B2GP-PLYP-D3(BJ)//ωB97X-D3(BJ) gives the gas-phase dissociation iPrCpH → C7H9 (SMILES C[CH]C1=CC=CC1) + CH3 (parent molecule: 1-isopropylcyclopentadiene) (remark: not checked against measurements; spin-contaminated) a 0 K bond dissociation energy of 2.86 eV.

r2SCAN-D4//ωB97X-D3(BJ) predicts that the ReCl2 + O channel of gas-phase ReOCl2 dissociation (remark: not checked against measurements) has a 0 K bond dissociation energy of 6.78 eV.